DFT results

lone Ni atom adsorbed on H-covered Si(100)-2×1 (two H per dimer, one on each Si atom) by r2SCAN+rVV10 -> d$_{min}$(adatom–H) at the saddle point of the lowest-energy hopping path 1.81 Å, saddle-point height over the outermost atom of the clean surface, lowest-energy hopping path -1.56 Å, adatom local spin magnetic moment, magnitude, by Hirshfeld analysis at the saddle of the minimum-barrier hop 0.00 Bohr magnetons
single Ru adatom on θ-TaN(0001), with a full layer of NH in the places of the next N by rev-vdW-DF2 (remark: the adatom is metastable, as it's lower once it enters or rearranges the surface; it has partly or wholly broken a bond of the surface; an idealized termination) -> shortest interatomic distance to H at the equilibrium adsorption site (lowest in energy) 1.64 Å, adsorption height at the most stable site, measured from the clean surface's topmost atom 0.02 Å, Bader charge at the lowest-energy site 0.73 e, absolute Hirshfeld spin moment of the adatom at its most stable site 0.86 Bohr magnetons
isolated tantalum adatom on TiN(111) with NH groups filling all nitrogen sites of the next growth layer by r2SCAN+rVV10 (remark: the adatom is metastable, as it's lower once it enters or rearranges the surface; it has partly or wholly broken a bond of the surface; an idealized termination) -> shortest interatomic distance to H at the equilibrium adsorption site (lowest in energy) 1.83 Å, adsorption height at the most stable site, measured from the clean surface's topmost atom 0.11 Å, Bader charge at the lowest-energy site 2.21 e, absolute Hirshfeld spin moment of the adatom at its most stable site 0.00 Bohr magnetons